Calculated properties

intact Si–Si bond close to the Si4O5N2/Si(001) interface, 0.1 Å into the amorphous Si4O5N2 from interface 2, total charge 0, reaction: Si-Si + HF → Si-F + H-Si
functional: HSE
remark: one path at one site in one model; the reactants have a lower arrangement; not checked against measurements
energy of the initial state relative to the neutral site alone and HF in the gas: 0.33 eV

normal In-O bond near the interface of a-HfO2 on a-InGaZn4O7, 0.7 Å into the amorphous InGaZn4O7 from interface 2, total charge 0, reaction: among the atoms of In-O + HF, a step that breaks Ga-F, Zn-O, Zn-O, Zn-O, O-Hf, Hf-O, Hf-O and O-H and forms Zn-F, Zn-O, Zn-O, O-Hf, O-Hf, Hf-O, Hf-O and O-H
functional: r²SCAN+rVV10
remark: one path at one site in one model; an end point may not be fully relaxed; may include a change elsewhere in the stack; not checked against measurements
energy of the initial state relative to the neutral site alone and HF in the gas: -1.21 eV
energy of the final state relative to the neutral site alone and HF in the gas: -1.04 eV

an O vacancy near the interface of HfO2/SiO2 on Si(001), 0.7 Å into the amorphous SiO2 from interface 1, the upper (001) face of Si against SiO2, total charge 0, reaction: Si-Si + HF → Si-F + H-Si
functional: r²SCAN
remark: one path at one site in one model; an end point may not be fully relaxed; the reactants have a lower arrangement; not checked against measurements
energy of the initial state relative to the neutral site alone and HF in the gas: -0.27 eV

regular Si-O bond near the interface of nitrided SiO2 on 4H-SiC(11-20), 0.7 Å into the amorphous SiO2 from interface 1, total charge 0, reaction: Si-O + HF → Si-F + H-O
functional: HISS
remark: one path at one site in one model; an end point may not be fully relaxed; not checked against measurements
energy of the initial state relative to the neutral site alone and HF in the gas: 0.13 eV
energy of the transition state relative to the neutral site alone and HF in the gas: 1.31 eV